* YTa2Co9 (R-3m): r²SCAN mean Bader charge (Y) 1.64 e, mean Bader charge (Ta) 0.94 e, mean Bader charge (Co) -0.39 e
* Ba4SnS5 (barium tin sulfide) (I4): HSE06 theoretical least direct gap 2.94 eV, theoretical band gap with spin-orbit coupling 2.53 eV, theoretical least direct gap with spin-orbit coupling 2.94 eV